Simulation summary

RPA@PBEsol gives RhPt2Sn (P4/mmm) (remark: doubtful: it includes the strain energy of another functional's geometry) an E_f of -0.44 eV/atom.